Simulation summary

WC predicts that trigonal Au1 P2 Pd1 (P-3m1) (under 2 GPa) has a mean density of states in a window of roughly ±0.2 eV centred on EF of 0.454 states/eV per atom and a ⟨vF⟩ of 5.955 10⁵ m/s.
SCAN gives tetragonal Fe2 Nb3 W1 (P4/mmm) (AFM stacking of FM (110) layers) (remark: doubtful: it includes the strain energy of another functional's geometry) an energy relative to the ferromagnetically initialized state of 75.53 meV per Fe atom.